Simulation summary

formula  symmetry  theory  result
Ca3(SO4)3·2H2O  C2  r2SCAN with spin–orbit coupling  valence-band spin splitting Δv 0.00 meV; spin splitting of the conduction band 0.00 meV
Cs₂Ni₃Se₄  #69  r2SCAN+rVV10 shifted to the HSE06 gap  calculated excess of the optical onset over the energy gap 0.46 eV; direct absorption edge (α = 10 μm⁻¹) 2.64 eV; direct optical absorption coefficient α at λ = 589 nm 0.00 per μm; limiting efficiency of a 0.5-micrometre-thick solar cell based on the direct absorption spectrum 11.6 %
Y5Os2O12  C2/m  r²SCAN  E_coh with spin-orbit coupling 6.67 eV/atom
Sc4GeSbSe2  P2/m  r²SCAN  shortest Sc–Ge distance 2.72 angstrom; shortest Sc–Se distance 2.76 angstrom; shortest Sc–Sb distance 2.84 angstrom